compound  symmetry  method  result  experiment
PdTl2H4  I4/mmm  r2SCAN+rVV10  density 8.24 g/cm^3; energy above the convex hull of competing phases 253 meV/atom; energy of cohesion 2.47 eV atom⁻¹; density of states at the Fermi energy 0.22 per eV per atom  -
Rb3ScOF4  Immm  r2SCAN  density 3.91 g/cm^3; energy of cohesion 4.65 eV atom⁻¹  -
CeCoSi2  Cmcm  PBE  density 6.31 g/cm^3; energy above the convex hull of competing phases -23 meV/atom; energy of cohesion 5.41 eV atom⁻¹; density of states at the Fermi energy 0.89 per eV per atom  -
ThPaW2B4  Pmn21  r2SCAN  density 13.23 g/cm^3; energy above the convex hull of competing phases 122 meV/atom; energy of cohesion 6.97 eV atom⁻¹; density of states at the Fermi energy 0.75 per eV per atom  -
LiAlSi2O6  P21  r2SCAN  density 2.38 g/cm^3; energy above the convex hull of competing phases 20 meV/atom; energy of cohesion 6.17 eV atom⁻¹  LiAlSi2O6 (spodumene, C2/c): density 3.15 g/cm³ (specific gravity)
LiSi2As3  Cmc21  r2SCAN  density 3.68 g/cm^3; energy above the convex hull of competing phases 28 meV/atom; energy of cohesion 3.52 eV atom⁻¹  -
ZnGeCl4  P21/c  r2SCAN+D4  density 2.95 g/cm^3; energy above the convex hull of competing phases 47 meV/atom  -
alpha-ZnCl2  -  r2SCAN+rVV10  density 3.14 g/cm^3; energy above the convex hull of competing phases -737 meV/atom; energy of cohesion 2.86 eV atom⁻¹  density 2.91 g/cm³ (α); ZnCl2 (phase not stated): cohesive energy 2.73 eV per atom (heats of formation)
LiTl3F4  Cmm2  r2SCAN+rVV10  density 7.33 g/cm^3; energy above the convex hull of competing phases 101 meV/atom; energy of cohesion 3.63 eV atom⁻¹  -
PdPtCuBe  P4/nmm  r2SCAN  density 12.66 g/cm^3; energy above the convex hull of competing phases -1 meV/atom; energy of cohesion 4.83 eV atom⁻¹; density of states at the Fermi energy 0.27 per eV per atom  -
KSc(SO4)2  P-3  r2SCAN+rVV10  density 2.80 g/cm^3; energy above the convex hull of competing phases -25 meV/atom; energy of cohesion 5.09 eV atom⁻¹  KSc(SO4)2 (monoclinic, KFe(SO4)2 type, C2/m): density 2.58 g/cm³ (X-ray density)
BaHfN2  P4/nmm  r2SCAN  density 7.97 g/cm^3; energy above the convex hull of competing phases -115 meV/atom; energy of cohesion 6.07 eV atom⁻¹  -
Na2MnTeO6  R3  r2SCAN+U  density 4.50 g/cm^3; energy above the convex hull of competing phases 8 meV/atom  -
LiCuBeSi  F-43m  r2SCAN  density 4.02 g/cm^3; energy above the convex hull of competing phases 151 meV/atom; energy of cohesion 3.53 eV atom⁻¹; density of states at the Fermi energy 0.14 per eV per atom  -
Sr2PH  R-3m  r2SCAN+rVV10  density 3.31 g/cm^3; energy above the convex hull of competing phases 118 meV/atom; energy of cohesion 3.41 eV atom⁻¹  -
perovskite LaLuO3  -  r2SCAN  density 8.21 g/cm^3; energy above the convex hull of competing phases -12 meV/atom; energy of cohesion 7.14 eV atom⁻¹  -